{"compound": "tetragonal Y2TaBiO8", "space_group": "I-4m2, tetragonal", "method": "MACE-MPA-0 (machine-learned potential)", "cell volume per atom [Å^3/atom]": 15.8}
{"compound": "hexagonal BaAg2Al", "space_group": "P6_3/mmc, hexagonal", "method": "MACE-MPA-0 (machine-learned potential)", "cell volume per atom [Å^3/atom]": 27.1}
{"compound": "rhombohedral Ga2SeS", "space_group": "R3m, rhombohedral", "method": "r2SCAN+D3(BJ)", "cell volume per atom [Å^3/atom]": 22.9}
{"compound": "Ti4Cu5Ag", "space_group": "Cmmm", "method": "GGA-PBEsol", "cell volume per atom [Å^3/atom]": 14.0}
{"compound": "monoclinic V2PtNi8", "space_group": "C2/m, monoclinic", "method": "GGA-PBEsol", "cell volume per atom [Å^3/atom]": 11.1}
{"compound": "monoclinic SrP3", "space_group": "C2/m, monoclinic", "method": "GGA-PBEsol", "cell volume per atom [Å^3/atom]": 21.2}
{"compound": "monoclinic B2Al8P2Sb7As", "space_group": "Pm, monoclinic", "method": "GGA-PBEsol", "cell volume per atom [Å^3/atom]": 24.5}
{"compound": "monoclinic Hf2ZrNiPd3As4", "space_group": "Cm, monoclinic", "method": "r2SCAN+rVV10", "cell volume per atom [Å^3/atom]": 19.1}